Formula, Space group, Method, Energy of formation [eV per atom]
Er2RuIn, "P4/mmm, No. 123", r2SCAN meta-GGA, -0.61
Tl2YPuO6, "Fm-3m, No. 225", r2SCAN meta-GGA, -2.29
Cs2K3NaCl6, C2/m, r²SCAN+rVV10, -2.22
HfRu3Al2, "P4/mmm, No. 123", r2SCAN meta-GGA, -0.75
La2Mg4NiCu, "Amm2, No. 38", r2SCAN meta-GGA, -0.19
Cd3In2Se3S3, "R3, No. 146", r²SCAN+rVV10, -0.71
Zr4Co3Al16, "P4/mmm, No. 123", r2SCAN meta-GGA, -0.47
Ba2BiScTi2O9, "Cmmm, No. 65", r2SCAN meta-GGA, -3.04
Ba2GaSe4, "P21/c, No. 14", r²SCAN+rVV10, -1.69
Ba2Pd6GeBi, "C2/m, No. 12", r2SCAN meta-GGA, -0.60
PbBi2Te2Se2, "R-3m, No. 166", r²SCAN+rVV10, -0.44
PbNp(PO4)2, "R-3, No. 148", r²SCAN+U, -2.67
TiCuAuAl, "F-43m, No. 216", r2SCAN meta-GGA, -0.38
ZrCuIn, "Cmcm, No. 63", r2SCAN meta-GGA, -0.31
Tl4TeIF, P21/m, r²SCAN+rVV10, -0.87
Nb3VW4, "P4/mmm, No. 123", r2SCAN meta-GGA, -0.02